Simulation summary

Within r2SCAN+U, K1 Mn1 O4 Rb1 in Pnma, No. 62 is found to have a magnetic polarization J of 0.097 T.

B1 Ni1 Pd1 in P21/m, No. 11 was studied in r2SCAN meta-GGA, where its cell volume per atom equals 10.5 A^3/atom.

Within r2SCAN meta-GGA, Ca2 N4 Np1 Y1 in P2/m, No. 10 is found to have an average Ca Bader charge of 1.45 e, an average Y Bader charge of 1.99 e, an average Np Bader charge of 2.17 e and an average N Bader charge of -1.77 e.

Within r2SCAN+U, Ba4 Mn1 O12 Sn3 in Im-3m, No. 229 is found to have an asymmetry parameter of the electric field gradient at Sn of 0.00.

C3 Ga3 Hf2 V4 in C2/c, No. 15 was studied in r2SCAN meta-GGA, where its ħω_p equals 2.12 eV, its RMS Fermi velocity equals 2.20 ×10⁵ m/s, its electrical resistivity times electron MFP equals 27.1 ×10⁻¹⁶ Ω m², its minimum plasma frequency equals 1.50 eV, its max. plasma freq. equals 2.48 eV and its product of resistivity and electron mean free path along the most favourable axis equals 21.3 ×10⁻¹⁶ Ω m².

Within r2SCAN meta-GGA, Al2 Pd2 Zn3 in C2/m, No. 12 is found to have an average Pd Bader charge of -1.56 e, an average Zn Bader charge of 0.07 e and an average Al Bader charge of 1.45 e.

Within r2SCAN meta-GGA, Fe2 N1 Ta4 in Fd-3m, No. 227 is found to have an avg. Bader vol. (Ta) of 15.2 Å3, an avg. Bader vol. (Fe) of 13.8 Å3 and an avg. Bader vol. (N) of 10.0 Å3.

Within r2SCAN meta-GGA, Pt1 Rh1 Y2 in Amm2, No. 38 is found to have an optical absorption per unit volume of a small spherical particle in water between 400 and 700 nm of 15 μm²/μm³ and an optical absorption per unit volume of a small spherical particle in water between 700 and 1350 nm of 5.0 μm²/μm³.

Ga1 H3 Na1 in P21/c, No. 14 was studied in r2SCAN meta-GGA, where its average Na Bader charge equals 0.87 e, its average Ga Bader charge equals 0.66 e and its average H Bader charge equals -0.51 e.

Pt1 S1 Sn1 in P213, No. 198 was studied in r2SCAN meta-GGA, where its density-of-states mass of conduction electrons equals 4.3 m0, its effective density of states for electrons at room temperature equals 2.2e+20 cm⁻³, its ΔE to next CB equals 0.07 eV, its effective mass (holes) equals 0.39 m0, its DOS effective mass m*_DOS (holes) equals 2.2 m0 and its valence-band effective DOS at room temperature equals 8.2e+19 cm⁻³.

Within r2SCAN meta-GGA, Cr1 Ge3 Ni12 in P4/mmm, No. 123 is found to have a local magnetic moment on Cr of 2.27 Bohr magnetons.

Within r2SCAN+rVV10, C10H12AgF3N2O2 in P-1, No. 2 is found to have a single-crystal elastic constant C45 of -1.2 GPa, a single-crystal elastic constant C46 of -3.8 GPa and a single-crystal elastic constant C56 of -2.9 GPa.

Within r2SCAN meta-GGA, Ca2 Ge3 P1 Pt4 in P-4m2, No. 115 is found to have a cell volume per atom of 18.6 A^3/atom.

ScRuGa5 in P4/mmm was studied in r2SCAN meta-GGA, where its single-crystal elastic constant C11 equals 187 GPa, its single-crystal elastic constant C12 equals 33.6 GPa, its single-crystal elastic constant C13 equals 83.5 GPa, its single-crystal elastic constant C33 equals 166 GPa, its single-crystal elastic constant C44 equals 62.7 GPa and its single-crystal elastic constant C66 equals 29.5 GPa.

C26H22N4O10Zn2 in P-1 was studied in HSE06 hybrid DFT, where its calculated band gap equals 3.80 eV.

Within HSE06 hybrid DFT, Cl7 Ge1 Rb3 in P4/mbm, No. 127 is found to have a calculated Eg (direct) of 3.50 eV and a calculated E_gap with SO coupling of 3.47 eV.

Within r2SCAN + spin-orbit coupling, Ba2LaTaO6 in C2/m is found to have a spin-orbit-induced spin splitting in the valence band of 0.00 meV, a linear spin-splitting coefficient for holes of 0.00 eV Å, a conduction-electron spin splitting of 0.00 meV and a k-linear conduction-band spin-splitting coefficient of 0.00 eV Å.

Co1 O5 Pa1 Sr1 in C2/c, No. 15 was studied in r2SCAN+U, where its density-of-states mass of conduction electrons equals 29 m0, its effective density of states for electrons at room temperature equals 3.9e+21 cm⁻³, its energy distance to the next-lowest conduction band with the same spin orientation equals 0.00 eV, its effective mass (holes) equals 6.5 m0, its DOS effective mass m*_DOS (holes) equals 6.8 m0 and its valence-band effective DOS at room temperature equals 4.5e+20 cm⁻³.

Mn4 Rh1 Ti5 in P4/mmm, No. 123 was studied in r2SCAN meta-GGA, where its electric field gradient Vzz at Rh equals -2.69 ×10²¹ V/m² and its asymmetry parameter of the electric field gradient at Rh equals 0.00.

Cd2 H8 K1 Rb3 in P-3m1, No. 164 was studied in r2SCAN shifted to the HSE06 gap, where its refractive index at 589 nm (E ⊥ c) equals 1.74 and its nc(589 nm) equals 1.75.

Within r2SCAN+rVV10, Se4 Ta1 Ti1 in P2/m, No. 10 is found to have a lightness in the CIE L*a*b* color space of 65, a CIELAB a* (+ red, − green) of 7, a b* value of 17 and a C*ab of 18.

Within r2SCAN meta-GGA, Ca1 Ga1 Rh3 Zn1 in P-6m2, No. 187 is found to have a Rh 4d orbital occupancy per atom of 8.6, an occupied Rh 4d band centre relative to EF of -2.04 eV, a Zn 3d orbital occupancy per atom of 9.9, an occupied Zn 3d band centre relative to EF of -7.07 eV, a Ga 4s orbital occupancy per atom of 1.3 and an occupied Ga 4s band centre relative to EF of -6.85 eV.

Mg1 Na4 O6 Te1 in C2, No. 5 was studied in r2SCAN + spin-orbit coupling, where its spin-orbit-induced spin splitting in the valence band equals 13 meV and its conduction-electron spin splitting equals 0.00 meV.

La6 Pd2 Sn1 in Immm, No. 71 was studied in r2SCAN meta-GGA, where its cell volume per atom equals 31.5 A^3/atom.